{"compound": "Mo3Al", "space_group": "Pm-3n, #223", "system": "Ti atom occupying an Al lattice site (TiAl)", "method": "RPBE + defect scattering theory", "remark": "not checked against measurements", "residual resistivity per atomic percent in the dilute limit [μΩ cm per at.%]": 15.6}
{"compound": "the aqueous cleavage of the Si-O bond of Si(OH)F2-OSi(OH)3 (a cluster model of SiO2) by HF with H3O⁺", "system": "3 further explicit waters, etchant at 1 mol/L, its parts already together, associative path", "method": "PBE0-D3(BJ)/SMD//B3LYP-D4", "remark": "this method missed its lab check", "Gibbs free energy of activation ΔG‡ at 25 °C for the greatest climb from the reactants or any previously reached minimum [kJ/mol]": 44.2, "per-bond log10 TST rate (rate in s⁻¹) for 1 M preassociated etchant at T = 25 °C": 5.0}
{"compound": "SiBr2N(CH3)2 on the Si-terminated C49-TiSi2(021) surface (a < c < b)", "method": "rev-vdW-DF2", "remark": "some starts fell apart, so it may be short-lived", "d(N_ads–Si_surf), shortest [Å]": 1.98, "d(Si_ads–Ti_surf), shortest [Å]": 2.60, "shortest Si-Si bond length at the adsorbate/surface interface [Å]": 2.81, "C–N bond length in the adsorbate [Å]": 1.49, "N–Si bond length in the adsorbate [Å]": 1.94, "longest silicon-bromine bond length in the adsorbate [Å]": 2.37}
{"compound": "CCHCCHO adsorbed on Mo(321)", "method": "RPBE//rev-vdW-DF2", "remark": "the same calculation in rev-vdW-DF2 missed its lab check", "formation energy relative to CH4(g), H2O(g) and H2(g) [eV]": 4.29}
{"compound": "N_O defect in a-In-Ga-Zn-O with a cation ratio of In:Ga:Zn = 1:1:2", "system": "O site coordinated by two In (2.04, 2.17 Å) and two Zn (2.07, 2.10 Å) in the pristine host", "method": "HISS", "remark": "a learned potential made the glass; not checked against measurements, and a related check on crystals missed; a single hole may be bound too weakly; one site in one model", "effective correlation energy U_eff [eV]": -0.03}
{"compound": "HfO2", "space_group": "Pca21", "system": "Cu on Hf's site, with the pure elements as reservoirs", "method": "HSE06", "remark": "a hybrid suits this metal reservoir poorly; not checked against measurements", "E_form (EF at midgap) [eV]": 8.81, "thermodynamically stable charge state at EF = E_VBM + Eg/2 [e]": -2, "defect formation energy at the valence band maximum (q = +4) [eV]": 8.90, "defect formation energy at the valence band maximum (q = +3) [eV]": 9.32, "defect formation energy at the valence band maximum (q = +1) [eV]": 11.03, "defect formation energy at the valence band maximum (q = -1) [eV]": 13.41}
{"compound": "gas-phase dissociative electron attachment e⁻ + Se(OH)(OEt) → Se(OH) + OEt⁻", "method": "CCSD(T)//ωB97X-D3(BJ)", "remark": "not checked against measurements", "0 K thermochemical threshold energy [eV]": 0.86}
{"compound": "Co on Pd(100) in pseudomorphic registry", "system": "2 ML film", "method": "r²SCAN+rVV10", "remark": "the slab's magnetism may be an artefact", "electronic work function (EWF) [eV]": 4.05, "d_min(first layer–Pd_sub) [Å]": 2.61, "Bader charge per atom in the first layer [e]": 0.16, "abs(ms) per atom in the topmost layer, Hirshfeld partitioning [μ_B]": 2.08, "d-band center (εd) of the topmost layer relative to EF [eV]": -1.91}
{"compound": "ScAuAl", "space_group": "P-62c, #190", "system": "after r2SCAN structural relaxation", "method": "r²SCAN with spin–orbit coupling", "(ρ₀λ)_a, constant mean free path [×10⁻¹⁶ Ω m²]": 53.5, "c-axis ρ₀λ figure of merit in the constant-mean-free-path approximation [×10⁻¹⁶ Ω m²]": 17.0, "ρλ product (constant mean free path, from the direction-averaged conductivity) [×10⁻¹⁶ Ω m²]": 31.2}
{"compound": "a-SiO2 (4.1 OH/nm²)", "system": "inhibitor layer of hexamethyldisilazane (bound by SiMe3(NHSiMe3) + H* → SiC3H9* + SiC3H11N), 1.45 nm² slab cell, inhibitor loading 0.7 molecules/nm²", "method": "r²SCAN+rVV10", "remark": "one patch of a glass that a learned potential made; the slab has a lower form", "covered area fraction (van der Waals spheres)": 0.20, "widest opening diameter [Å]": 10.1, "mean h_top of the molecules, measured from the surface [Å]": 2.8}
{"compound": "porous carbon-doped oxide (SiCOH) with a methyl-to-silicon ratio of 2:3 (Si27C18O45H54 supercell)", "system": "reaction Si-CH3 + HCl → Si-Cl + CH4 of one molecule with one Si-CH3 bond, one representative site, d(Si–C) = 1.83 Å, attacked Si bound to 3 O + 1 C, leaving C to 3 H + 1 Si, ∠Si–C–X = 110°, 110°, 112°", "method": "rev-vdW-DF2 on r²SCAN+rVV10 geometries", "remark": "barely checked against measurements; the glass is a bond-switching model; probably about 0.2 eV too low, to judge by coupled cluster on molecules", "ETS (vs. free gas + empty glass) [eV]": 1.65, "activation energy relative to the molecule's lowest-energy state next to the bond [eV]": 2.00}
{"compound": "β-trisilicon tetranitride", "system": "N monovacancy (VN), charge +2, spin 1/2, on the N site with 3 Si at a mean 1.73 Å, about Cs symmetry, nucleus: N with 3 Si at 1.68 to 1.76 Å, 3.79 Å from the atom with the most spin, mean of 2 alike", "method": "HSE06", "remark": "this charge is never the stable one", "integrated p spin density inside the atomic PAW sphere [electrons]": 0.012}
{"compound": "otherwise H-passivated Si(001)-2×1 surface with non-rebonded SB steps", "system": "reaction SiH4(g) → SiH3* + H* (dissociative adsorption) at two neighbouring atoms of a step's edge (bare Si and bare Si), periodic surface cell, 4.73 nm²", "method": "rev-vdW-DF2//r²SCAN+rVV10", "remark": "r2SCAN+rVV10 missed its lab check on barriers; a spin crossing wasn't calculated", "Ea (relative to the adsorbed state) [eV]": -0.01, "transition state energy with respect to the isolated reactants [eV]": -0.23, "Ea,rev [eV]": 2.05, "overall energy barrier (largest rise from any state to a later one) [eV]": 0.00}
{"compound": "AlH(CH3)2* + RhCl(CO)2* → AlH(CH3)2Cl* + Rh(CO)2* on RhAl(110) (Al/Rh termination)", "method": "harmonic transition-state theory on rev-vdW-DF2", "remark": "this method missed its lab check on barriers; a bond is so stretched that an adsorbate may be little more than its pieces; the barrier may be far too high, as the path may not begin at the reactant's lowest pose", "log10 of the forward rate constant in site⁻¹ s⁻¹ at 200 °C and unit coverages": 9.0, "log10 of the forward rate constant in site⁻¹ s⁻¹ at 300 °C and unit coverages": 9.7, "log10 of the forward rate constant in site⁻¹ s⁻¹ at 400 °C and unit coverages": 10.3, "log10 of the site-normalized backward rate constant in s⁻¹ at unit coverages, 300 °C": 3.6}
{"compound": "reaction Cu(acac)2* → Cu(acac)* + acac* on Al-terminated θ-CuAl2(001) precovered with 1.1 acac per nm²", "system": "1.83 nm² cell, acac: acetylacetonate", "method": "harmonic transition-state theory on rev-vdW-DF2", "remark": "this method missed its lab check on clean surfaces' barriers; the barrier may be far too high, as the path may not begin at the reactant's lowest pose; the surface itself rearranges; may be too fast, as any rise to the separated fragments isn't counted", "log10 of the unblocked reaction probability per gas-surface encounter at 300 °C (no blocking by the layer)": 0.0}
{"compound": "single Au atom on freestanding 1H-MoS2 monolayer with two adjacent S vacancies in the top S layer", "method": "HSE06+rVV10 on r²SCAN+rVV10 geometries", "remark": "not checked against measurements", "through-layer migration barrier for an atom landing on the upper face, relative to its landing site [eV]": 5.16, "crossing barrier from the lower face to the upper face, with the landed adatom as initial state [eV]": 2.94}
{"compound": "gaseous Mo(NMe2)3⁺", "system": "triplet, cation of: tris(dimethylamido)molybdenum", "method": "ωB97X-D3(BJ)", "remark": "a ground state's spin is unsure", "shortest centre–ligand Mo–N bond distance [Å]": 1.878, "longest Mo–N distance from the central atom to a ligand [Å]": 1.888, "minimum N-Mo-N angle [deg]": 112, "∠(N–Mo–N)_max [deg]": 116}
{"compound": "zinc blende Zn0.67Mg0.33O with Sn on 2.08% of the cation sites and compensating vacancies on 2.08% of the cation sites", "system": "stress-free, one quasi-random Zn30Mg16SnO48 cell", "method": "PBEsol", "remark": "not checked against measurements", "energy relative to the wurtzite-type (B4) structure [meV per formula unit]": 36.3}
{"compound": "SiCl4/AlN(10-10), clean surface", "system": "associative (non-dissociative) adsorption at 1.08 nm⁻²", "method": "r²SCAN+rVV10", "remark": "at best metastable, as a reacted form is lower in r2SCAN+rVV10", "energy cost of deforming the surface to its adsorbed geometry [eV]": 0.03, "adsorbate strain energy (distortion/interaction analysis) [eV]": 0.05, "interaction energy of the deformed adsorbate and surface [eV]": -0.83, "non-local van der Waals contribution to the adsorption energy [eV]": -0.37, "ΔE_ZPE on adsorption [eV]": 0.02, "top harmonic vibrational wavenumber of the adsorbate [1/cm]": 643}
{"compound": "RhF(ads) → Rh(ads) + F(ads) on N-covered Rh(111) (6.0 N atoms/nm²)", "system": "cell cross-section 1.01 nm^2", "method": "RPBE//rev-vdW-DF2", "remark": "this method puts whole depositions too far uphill; the layer has a lower arrangement that the search missed", "reaction energy with each species adsorbed separately [eV]": 0.56}
{"compound": "amorphous SiCN:H dielectric whose H atomic fraction is 21% (represented by Si46N32C26H28)", "system": "reaction Si-H + NH3 → Si-NH2 + H2 of one molecule with one Si-H bond, for cleavage of one typical Si–H bond of length 1.47 Å, Si center bound to 1 H, 2 N and 1 C, departing H bound to 1 Si", "method": "r²SCAN+rVV10", "remark": "the glass is a bond-switching model; this glass's gap and easiest reactions may be those of defects", "ZPE(pre-reaction complex) − ZPE(free molecule) − ZPE(empty glass) [eV]": 0.13, "ΔE_ZPE for the reaction of the free gas with the empty glass, with the by-product removed to the gas phase [eV]": -0.16}
{"compound": "excess Ir atom in non-crystalline Ta36Si14N50", "system": "starting positions at the largest voids, after relaxation, mean over sites", "method": "r2SCAN", "remark": "a learned potential made the glass", "Ir Bader charge at the local minimum [e]": -0.61, "QTAIM atomic volume of Ir at the equilibrium position [Å³]": 20.2, "atomic magnetic moment of Ir at a local energy minimum [μ_B]": 0.0, "shortest Ir–X distance (X = any atom), relaxed geometry [Å]": 2.04}
{"compound": "non-crystalline In-Zn oxide of metal composition In:Zn = 1:1", "system": "O atom (bonded to 3 In and 1 Zn; to 3 In and 2 Zn without the defect; 3.57 Å from the defect) at interstitial H (charge -1; as a hydroxyl; nearest metals Zn at 2.3 Å, In at 2.5 Å, In at 2.6 Å, In at 2.8 Å and In at 2.8 Å)", "method": "r2SCAN", "remark": "such values missed their lab check; a learned potential made the glass; metals trap two of the electrons, and in HSE06 such forms are almost never as stable as charge +1; includes a lasting rearrangement of the glass", "¹⁷O QCC (C_Q) [MHz]": 2.58, "quadrupolar asymmetry": 0.33}
{"compound": "zinc blende GaN doped with 33.3% Dy on the cation sites", "system": "zero external stress, random alloy modelled by one Ga32Dy16N48 SQS", "method": "r2SCAN", "remark": "not checked against measurements", "a-axis length [Å]": 4.750}